Computed values

r2SCAN meta-GGA run on bulk ZnTe (F-43m) in which 3.12% of the tellurium sites are occupied by arsenic (impurity density 5.6×10²⁰ cm⁻³), regular array of uncharged dopant atoms, r2SCAN+rVV10-optimized cell of the undoped host, spin-orbit effects omitted (remark: not checked against measurements) finished: Fermi level position below the valence band maximum = 0.153 eV, depth of EF below the CB edge = 1.958 eV
CCSD(T)//ωB97X-D3(BJ) run on gaseous Nb(NMe2)2, name: bis(dimethylamido)niobium (remark: not checked against measurements) finished: vertical ionization potential = 5.92 eV, adiabatic ionisation energy = 5.59 eV
ωB97X-D3(BJ) run on the transition state of the gas-phase ligand exchange MoO2Cl2 + BBr3 → MoO2BrCl + BBr2Cl, singlet path, step 2 of 2 finished: imaginary frequency ν‡ (absolute value) = 131 1/cm, total Hirshfeld charge of the reactant 1 fragment = 0.09 e
r2SCAN with semicore states run on non-crystalline In-Zn oxide of metal composition In:Zn = 1:5, Zn atom (bonded to 4 O at 1.88 to 2.03 Å), pristine structure from quench run 4 (remark: such values missed their lab check; a learned potential made the glass) finished: electric quadrupole interaction constant C_Q(⁶⁷Zn) = 17.2 MHz
LAK with a full core hole on r2SCAN geometries run on non-crystalline In-Zn oxide of metal composition In:Zn = 2:1, O atom (neighbours Zn at 2.03 Å (which has 4 O), Zn at 2.10 Å (5 O), In at 2.10 Å (5 O), In at 2.10 Å (6 O)), melt-quench model no. 1, without defects, 1 eV smearing, energy calibration from the experimental ZnO peak position (remark: not checked against measurements; a learned potential made the glass) finished: O K-edge XAS peak cross-section (1st of 4 peaks) = 0.73 Mb, O K-edge XAS peak cross-section (peak 2 of 4) = 0.86 Mb, O K-edge absorption cross section at the 3rd of 4 peaks = 0.60 Mb, O K-edge absorption cross section at the 4th of 4 peaks = 0.41 Mb
DD-PBE0 on HSE06 geometries run on alpha-Al2O3 (space group R-3c), Au on Al's site, charge +1, spin 1/2, about C1 symmetry, nucleus: O with 3 Al at 1.87 to 2.02 Å and 1 Au at 1.98 Å, 1.98 Å from the atom with the most spin finished: ¹⁷O hyperfine coupling (Axx + Ayy + Azz)/3 = -12.4 MHz, A_dip(¹⁷O) (A∥ = A_iso + 2A_dip) = -5.73 MHz, ¹⁷O NQCC = -7.81 MHz, site spin magnetisation (Voronoi-cell integration) = 0.027 electrons
r2SCAN meta-GGA run on amorphous 1:1:2 indium-gallium-zinc oxide, Ga atom (bonded to 4 O; 3.46 Å from the defect) at an O vacancy holding one H (charge -1; as H on metal; the missing O was bonded to 2 Ga and 1 Zn; nearest metals Ga at 1.5 Å, Ga at 1.7 Å, Zn at 2.1 Å, Zn at 3.2 Å and Zn at 3.4 Å) (remark: such values missed their lab check; a learned potential made the glass; metals trap two of the electrons, and in HSE06 such forms are almost never as stable as charge +1) finished: ⁷¹Ga quadrupole coupling C_Q (eQV_zz/h) = 11.3 MHz, asymmetry parameter η of the electric field gradient tensor = 0.53
rev-vdW-DF2 run on interstitial Cl atom beneath the W(110) surface, Cl areal density 1.8 nm⁻², energetically preferred site between 2.15 and 4.3 Å deep (remark: metastable, as a structure with a displaced host atom lies over 1 eV lower) finished: height h of Cl above the top atoms of the bare surface = -3.38 Å, nearest-neighbor Cl–W distance = 2.19 Å, Cl Bader charge = -0.94 e